DFT-HSE06 gives InAl3As2P2 [Pmm2] a calculated band gap Eg of 2.0 eV.
r²SCAN+SOC predicts that Ru on the Ir site (Ru_{Ir}) in A15 IrV3 [Pm-3n] (1-in-8 replacement) has a DOS within ~0.4 eV of EF of 0.701 states/eV per atom.
DFT-r2SCAN predicts that a neutral B interstitial in Ga4BAs5 [I-4] (40-atom cell) has a largest displacement of a host atom of 0.766 Å.
PET-OMAD-S (machine-learned potential) predicts that In4AlGaAs4Sb2 [C2/m] has a ΔHf of -0.1 eV/atom.
DFT-r2SCAN gives Fe2NbZrAsP [Pmn2_1] a DOS within ~0.4 eV of EF of 0.634 states/eV per atom and a mixing energy relative to ZrNbFe2P2 and ZrNbFe2As2 in the Pmn21 structure of 8.076 meV/atom.
DFT-PBEsol predicts that the Cr4N(010) surface [Fdd2] (film thickness 4.6 Å) (remark: doubtful: differences from other cells or methods may come from unequal k-meshes, smearings or other settings) has a highest spin magnetic moment among all atomic sites of 1.312 μB.
DFT-HSE06 predicts that Zn3Se2Te [P3m1] has a calculated largest gap near EF of 1.388 eV and a calculated E_gap (HOMO-LUMO) of 1.388 eV.
r²SCAN+SOC gives the PdSrP(11-20) surface [P6_3/mmc] (film thickness 4.1 Å) a calculated band gap Eg of 0.0 eV.
MACE-MPA-0 (machine-learned potential) predicts that ordered AgInSe0.5Te1.5 [C2] has a bulk modulus B of 37 GPa.
HISS gives the MgCaS2(001) surface [Cmcm] (film thickness 16.4 Å) an electron affinity χ of 1.4 eV.
PBEsol+D3(BJ) predicts that AlGaMgSe2STe [P1] has a mixing energy relative to MgGaAlSe3Te and MgGaAlS3Te in the P1 structure of 1.002 meV/atom.
DFT (LDA) gives Au on the Ni site (Au_{Ni}) in HfNiP2 [P4/nmm] (1-in-8 replacement) a DOS within ~0.4 eV of EF of 0.461 states/eV per atom.
DFT-r2SCAN gives Co on the Pt site (Co_{Pt}) in Ga2PtIrLa [Cmme] (1-in-6 replacement) a DOS within ~0.4 eV of EF of 0.507 states/eV per atom.
DFT-r2SCAN gives Ca4CdO5 [C2/m] an electron band mass of 0.44 m_0.
DFT-HSE06 gives the ZnNi2Co(10-10) surface [R-3m] (film thickness 5.1 Å) (remark: doubtful: it includes the strain energy of another functional's geometry) a surface formation energy of 1.4 J/m2.
B3PW91 predicts that P on the N site (P_{N}) (site 3 of 6) in ordered Sc0.5Al0.5N [Pm] (1-in-12 replacement) has a calculated largest gap near EF of 1.611 eV and a calculated E_gap (HOMO-LUMO) of 1.611 eV.
r²SCAN+SOC gives the Ga4Rh5Ti(110) surface [P4/mmm] (film thickness 8.3 Å) a DOS within ~0.2 eV of EF of 0.453 states/eV per atom.
DFT-HSE06 gives a (010)-cut slab of Al7Ga2W2 (thickness t ≈ 12 Å (ordered-cell indices), In substitution at the outermost Ga sites) a work function Φ of 4.4 eV.
DFT-HSE06 gives Cs3FrH4O4 [P1] a calculated band gap Eg of 4.9 eV.
PET-OMAD-S (machine-learned potential) predicts that Au substituting for Zn (4-fold site) in La2ScZn3Ga4 [C222] (1 in 9) has a substitutional energy of -0.9 eV.
DFT-r2SCAN predicts that the AlGa8Ni6(10-11) surface [R-3] (film thickness 11.1 Å) has a mean nearest-neighbour distance of 2.378 Å, a z_max − z_min of the slab's atomic positions of 10.17 Å and a separation of the closest pair of atoms of 2.315 Å.
r²SCAN+SOC gives the (001) surface of TaPt2 [I4/mmm] (8.4 Å film) a calculated band gap Eg of 0.0 eV.
r²SCAN+rVV10 gives a freestanding sheet of CrSeI [Pmmn] (3-layer-thick film) a highest spin magnetic moment among all atomic sites of 3.059 μB.
DFT-r2SCAN predicts that the AuPt2(110) surface [I4/mmm] (film thickness 5.9 Å) has a mean nearest-neighbour distance of 2.760 Å, a z_max − z_min of the slab's atomic positions of 4.305 Å and a separation of the closest pair of atoms of 2.721 Å.
DFT-r2SCAN predicts that a neutral C interstitial in MgLa2Au3Ga4 [P-4m2] (30-atom cell) has a largest displacement of a host atom of 0.221 Å.
DFT-HSE06 predicts that the Al5CuNi2Ti2(100) surface [P4/mbm] (film thickness 4.3 Å) (remark: doubtful: it includes the strain energy of another functional's geometry) has a surface formation energy of 2.0 J/m2.
DFT-HSE06 gives the Ni6Pt2Fe(001) surface [C2/m] (film thickness 21.6 Å) a work function Φ of 4.7 eV.
DFT-PBEsol gives Ga substituting for Sn in La2SnO5 [Pbam] (1 in 4) (remark: doubtful: the moment doesn't fit the electron count, so bands are partly filled on this k-mesh) a total spin magnetic moment of the cell of 0.691 μB and a highest spin magnetic moment among all atomic sites of 0.172 μB.
DFT-r2SCAN predicts that the Al3Nb5(101) surface [I4/mcm] (film thickness 4.5 Å) has a surface formation energy of 2.1 J/m2.
OFR2 gives Mo on the W site (Mo_{W}) (next to 6 Si, 2 Ti and 4 W) in V3Ti3W2Si8 [Pmm2] (1-in-4 replacement) (remark: doubtful: it includes the strain energy of another functional's geometry) a substitutional energy of -0.4 eV.
DFT-HSE06 gives Re on a lattice site (Re_{Pd}) in face-centered cubic Pd (3.7% Re substitution) a DOS within ~0.4 eV of EF of 1.080 states/eV per atom.
DFT-PBEsol gives a neutral H interstitial (H_{i}) in In3Te [R-3m] (28-atom supercell) a DOS within ~0.4 eV of EF of 0.394 states/eV per atom.